Computed values

the reaction Ir(MeCp)(chd)* → Ir(chd)* + (MeCp)* on Ir(111) precovered with 5.0 O per nm² (1.61 nm² cell, chd: 1,3-cyclohexadiene) was studied in rev-vdW-DF2 (remark: this method missed its lab check on clean surfaces' barriers; the barrier may be too high, as the path starts above the reactants' lowest state; the clean surface's value is doubtful; DFT didn't follow the whole path; it binds differently on the clean surface), where its energy of the transition state less that on the clean surface, both relative to the gas equals 0.27 eV.

Within r²SCAN+rVV10//rev-vdW-DF2, the surface step MoO$_{2}$F$_{2}$* + H* → MoO$_{2}$F* + HF* on an Mo(110) slab carrying 10.7 preadsorbed H atoms per nm² (surface cell area 1.12 nm²) (remark: the same calculation in rev-vdW-DF2 missed its lab check on clean surfaces' barriers; the barrier may be too high, as the path starts above the reactants' lowest state; only an estimate, as no saddle converged; the clean surface's value is doubtful) is found to have an energy of the transition state less that on the clean surface, both relative to the gas of 0.53 eV.